Q: What does PBEsol give for TiZnAl in P63/mmc (-1% [1-100] uniaxial strain) (remark: doubtful)?
A: The electronic density of states near the Fermi level (within about 0.2 eV) is 0.508 states/eV per atom.

Task: estimate the MN15-L result for Mn4FeAl5 in P4/mmm (remark: doubtful).
Answer: electronic density of states near the Fermi level (within about 0.2 eV) 0.471 states/eV per atom, spin polarization ratio near the Fermi energy -18.09 % and max. atomic spin moment m_s 3.506 μ_B